DFT results

Calculations on a neutral C interstitial in Sc3O (space group P63/mcm) (24-atom cell, Sc-rich) with SCAN (remark: doubtful: it includes the strain energy of another functional's geometry) yield a formation enthalpy of -1.52 eV.

With r2SCAN, we obtain for Va(Ca)⁰ (site 1 of 2) in Ca2GeS4 (space group P21, no. 4) (28-atom cell, from the pure elements) a formation enthalpy of 6.23 eV.

With SG4, we obtain for Va(Li)⁰ in Cs-Li-Tl-Bi compound CsLiTlBi (space group R3m, no. 160) (32-atom cell, from the pure elements) (remark: doubtful: it includes the strain energy of another functional's geometry) a formation enthalpy of 1.11 eV.

Calculations on a neutral Se vacancy (site 5 of 5) in a sheet of VPt2SSe5 (27-atom cell, from the pure elements) with HSE06 yield a formation enthalpy of 1.25 eV.

Calculations on Ge(Pt)⁰ in calcium platinum germanide (Ca2Pt2Ge) (space group Fdd2, no. 43) (30-atom cell, from the pure elements) with r2SCAN-L (remark: doubtful: it includes the strain energy of another functional's geometry) yield a formation enthalpy of 1.42 eV.

With r2SCAN, we obtain for a neutral S vacancy (site 3 of 4) in Cd7S4Se3 (space group R3m) (42-atom cell, from the pure elements) a formation enthalpy of 3.06 eV.

Calculations on a neutral Ni vacancy (5-fold site) in Sr2RhNi3Sb4 (space group P-4m2) (30-atom cell, from the pure elements) with vdW-DF-cx (remark: doubtful: it includes the strain energy of another functional's geometry) yield a formation enthalpy of 0.20 eV.

Calculations on Va(S)⁰ (site 3 of 4) in zirconium molybdenum sulfide (ZrMoS4) (space group P-3m1, no. 164) (48-atom cell, from the pure elements) with LDA (remark: doubtful: it includes the strain energy of another functional's geometry) yield a formation enthalpy of 3.94 eV.

With MACE-MPA-0 (machine-learned potential), we obtain for Va(Ga)⁰ (next to 2 Ga, 5 Hf and 2 Zr) in ordered Hf0.5Zr0.5Ga (space group C2, no. 5) (32-atom cell, from the pure elements) a formation enthalpy of 2.64 eV.

Calculations on Va(Sc)⁰ in scandium bismuth sulfide (ScBi3S6) (space group P21/m, no. 11) (40-atom cell, from the pure elements) with HSE06 (remark: doubtful: it includes the strain energy of another functional's geometry) yield a formation enthalpy of 8.10 eV.

With PET-OMat-S (machine-learned potential), we obtain for a neutral Zn vacancy (site 3 of 7) in Au3Zn13 (space group Amm2) (32-atom cell, Au-rich) a formation enthalpy of 0.07 eV.

With r2SCAN+SOC, we obtain for a neutral W-on-Mo antisite in W7Mo (space group Im-3m) (32-atom cell, Mo-rich) (remark: doubtful: it includes the strain energy of another functional's geometry) a formation enthalpy of -0.01 eV.

Calculations on Ca(Se)⁰ (next to 3 Ca and 3 La) in calcium lanthanum selenide (Ca3La5Se8) (space group R-3m, no. 166) (32-atom cell, from the pure elements) with vdW-DF-cx (remark: doubtful: it includes the strain energy of another functional's geometry) yield a formation enthalpy of 6.82 eV.

With LDA, we obtain for Y(i)⁰ in yttrium scandium nitride (Y3Sc4N7) (space group R-3m, no. 166) (42-atom cell, from the pure elements) (remark: doubtful: it includes the strain energy of another functional's geometry) a formation enthalpy of 3.85 eV.

Calculations on Va(Ga)⁰ (site 3 of 4) in InGa4NAs4 (space group Cm, no. 8) (30-atom cell, from the pure elements) with LDA (remark: doubtful: it includes the strain energy of another functional's geometry) yield a formation enthalpy of 3.23 eV.

With r2SCAN, we obtain for Ta(W)⁰ (site 2 of 2) in titanium tantalum tungsten nitride (Ti2TaW2N5) (space group P3m1, no. 156) (40-atom cell, from the pure elements) a formation enthalpy of -2.37 eV.